{"compound": "BiSe4Ta", "system": "atomically thin sheet", "method": "SCAN", "E_vac − EF [eV]": 5.48}